Calculated properties

Crystal, Space group, Method, Remark, Heat of formation [eV per atom]
ordered Cd₀.₈Zn₀.₂S, "R3m, rhombohedral", PBEsol, -, -0.66
TaNbMoWSe8, Pm, HSE06+D3(BJ), doubtful: it includes the strain energy of another functional's geometry, -0.80
Cu1 Pd2 Sc3, "P3̄m1, trigonal", r²SCAN+SOC, doubtful: it includes the strain energy of another functional's geometry, -0.72
Bi2 O10 Se3, "C2/c, monoclinic", r²SCAN+rVV10, doubtful: it includes the strain energy of another functional's geometry, -1.09